Simulation summary

## Cu₂GaBS₄ (#82), (102) surface
DFT (r2SCAN) results
surface energy: 0.53 J/m2

## coesite (silica) (#15), (010) surface
DFT (r2SCAN) results
surface energy: 1.52 J/m2
experimental value: SiO2 (phase not stated): mean surface energy = 0.3 J/m²

## ZrSnO₄ (#13), (010) surface
r2SCAN+rVV10 results
surface energy: 1.66 J/m2

## orthorhombic iron disulfide, H interstitial defect (Hᵢ)
the study of a defect (r2SCAN, against HSE06's band edges) results
defect's formation energy in mid-gap, under the growth that favours it: 2.34 eV

## BaPd₃Ga₂ (#191), (101̄1) surface
DFT (r2SCAN) results
work function: 3.54 eV

## MgWF₆ (#148)
r2SCAN+U results
remark: the magnetic order is undecided
net magnetic moment: 0.25 μB/atom

## lanthanum hafnate (La₂Hf₂O₇) (#36)
hybrid DFT (HSE06) results
calculated band gap: 5.71 eV
experimental value: La2Hf2O7 (amorphous): optical gap = 5.18 eV (film, indirect, as-grown, transmittance Tauc plot)

## SrCa5O6 (C2/m)
the study of doping limits (r2SCAN, against HSE06's band edges) results
n-type doping limit below the conduction-band bottom: 0.03 eV
p-type doping limit above the valence-band top: 0.06 eV

## MgAl2S4 (Fd-3m), (100) surface
DFT (r2SCAN) results
remark: may be polar
surface energy: 0.86 J/m2

## PbInO₂ (#166), (011̄8) surface
DFT (r2SCAN) results
work function: 3.61 eV

## NaPd₂S₃ (#164), (0001) surface
DFT (r2SCAN) results
ionization energy: 4.41 eV

## BaGe4O9 (P321), Ni on Ge's site
r2SCAN, against HSE06's band edges results
defect's donor level, below the conduction-band bottom: 4.67 eV
defect's acceptor level, above the valence-band top: 3.34 eV